DFT results

Compound, Symmetry, Case, Functional, Remark, Result
MeNH2 adsorbed on bare Ru(0001), -, "coverage 0.99 per nm², intact", r²SCAN+rVV10, this method missed its lab check, adsorption energy (negative if bound) -1.52 eV
clean Cu(111), -, "reaction RuCp2 → C10H9Ru* + H* (by C-H scission; RuCp2 = bis(cyclopentadienyl)ruthenium) at a full inhibitor layer of aniline (bound by aniline → C6H6N* + ½ H2; 5.4 per nm²), less one molecule per cell,, 1.48 nm² cell, gas at 10 Pa", transition-state theory on optB88-vdW//r²SCAN+rVV10, not checked against measurements; a higher saddle may lie on the way; assumes that the H is carried off; with estimated vibrations, "common logarithm of the net per-site reaction rate in s⁻¹ at 150 °C, competition from other reactions ignored -34.1; common logarithm of the net per-site reaction rate in s⁻¹ at 250 °C, competition from other reactions ignored -27.5; common logarithm of the net per-site reaction rate in s⁻¹ at 350 °C, competition from other reactions ignored -23.0"
amorphous In2O3, -, metal with a share of the trapped electrons at interstitial H (charge -1; with two electrons trapped on metals), HSE06 ΔSCF on r²SCAN geometries, not checked against measurements; a learned potential made the glass; most sites may ionize in a larger cell; some sites aren't minima in HSE06; most sites include a lasting rearrangement of the glass; most sites are probably less stable than at charge +1, dispersion (1 s.d.) of indium 3d core-level shifts among the 29 such sites occupied by indium 0.24 eV
"Si(NH2)2(OH)-NHSiH3 + HF reaction in water (Si–N bond breaking, silicon nitride cluster model)", -, "3 further explicit waters, etchant at 1 mol/L, associative path", ωB97M-V/C-PCM//B3LYP-D4, "this method missed its lab check; the change with temperature is unreliable; probably overstates the barrier, as another protonated group would leave first; ωB97M-V's Si-N barriers are far below those from measured etch rates", log10 of the pseudo-first-order Eyring rate constant per bond in s⁻¹ at 80 °C and 1 mol/L etchant 3.3
"dried a-SiO2 with strained, exposed Si atoms and 1.4 free OH groups per nm²", -, "N atom (bonded to 2 C and Hf) of intact adsorbed HfCp(NMe2)3, coverage 0.69 per nm²", r²SCAN ΔSCF on r²SCAN+rVV10 geometries, "its lab check passed, but had no case like this; one small patch, and a learned potential made the glass; the surface is metastable, as it has a lower form; partly dissociated, with a bond stretched by over 18%", "EB(N 1s) (adsorbate-free surface E_vac = 0, calibrated to one experimental line) 404.30 eV"
"amorphous mixed oxide of indium, gallium and zinc in the atomic proportions 1:2:1", -, "O atom (neighbours Ga at 1.81 Å (which has 4 O), Ga at 1.82 Å (4 O), Zn at 1.98 Å (4 O)), defect-free, quenched sample 4, 1 eV broadening, energy scale calibrated to ZnO's measured peak", r²SCAN with a full core hole, such values missed their lab check; a learned potential made the glass, leading-edge position of the O K-edge XAS at σ_abs = 0.25 Mb 532.84 eV; center of gravity of the O K-edge absorption from 528 to 548 eV 538.84 eV; O K-edge XAS peak position (1st of 2 peaks) 537.2 eV; O K-edge photoabsorption peak location (no. 2 of 2) 541.3 eV
MgPt5As, P4/mmm, r2SCAN structure, GGA-PBEsol, -, ρ₀λ product along a (constant mean free path approximation) 15.9 ×10⁻¹⁶ Ω m²; ρ₀λ product along c (constant mean free path approximation) 16.2 ×10⁻¹⁶ Ω m²; ratio λ/⟨σ⟩ of mean free path to direction-averaged conductivity (constant λ) 16.0 ×10⁻¹⁶ Ω m²
elementary step CH3CH(CH3)O* + N2H4* → CH3CH(CH3)OH* + NH2NH* on N/Ti-terminated TiN(100), -, -, rev-vdW-DF2, -, "breaking N-H bond distance at the TS 1.58 Å; transition-state O–H distance for the bond being formed 1.09 Å; abs(ν_imag) at the TS, rigid slab 72 1/cm; net atomic Bader charges summed over the adsorbate in the transition state -0.67 e; ΔZPE‡ (forward) -0.07 eV"
"aluminum and tantalum co-doped tetragonal-phase ZrO2 (P42/nmc), at 3.12% and 3.12% of cation sites, respectively", -, "stress-free, one quasi-random Zr30AlTaO64 cell", r²SCAN, the same calculation in r2SCAN+rVV10 missed its lab check, ΔE relative to the polar Pca2_1 phase 14.0 meV per formula unit
C segregant at the Ta-terminated Cu(111)/WC-type TaN(0001) coincidence interface, -, "one solute atom per 0.66 nm², matched at 4:3 surface cells, rotated by 30°, TaN strained by -0.6% and -0.6%", RPBE, "the same calculation in r2SCAN missed its lab check; an idealized interface, with no sites tried inside the TaN; the two sides sheared, so it depends on the coverage; the conductor would break within itself first", "Rice-Wang change in work of separation per solute atom, solute on the TaN fracture surface (negative if embrittling) -0.83 eV"
non-crystalline Ta2O5 with 4.7 surface OH groups per square nanometer, -, "reaction BuPO3H2 → O2P(OH)Bu* + H* (by O-H scission; BuPO3H2 = butylphosphonic acid), 1.27 nm² cell, gas at 10 Pa", transition-state theory on r²SCAN+rVV10, this method missed its lab check on sticking probabilities; one patch of a glass that a learned potential made; the slab has a lower form; with estimated vibrations, log10(A / s⁻¹) for the reaction from the adsorbed state at 250 °C 13.6; log10 of the rate constant from the adsorbed state in s⁻¹ at 250 °C 10.9
Al2Ti, Cmmm, with the a axis shorter than b, GGA-PBEsol, not checked against measurements, "ρ₀λ product along a (constant mean free path approximation) 14.4 ×10⁻¹⁶ Ω m²; resistivity–mean free path product for transport along b, constant-λ approximation 20.1 ×10⁻¹⁶ Ω m²; ρ₀λ product along c (constant mean free path approximation) 24.2 ×10⁻¹⁶ Ω m²; direction-averaged ρ₀λ product (constant mean free path approximation) 18.7 ×10⁻¹⁶ Ω m²"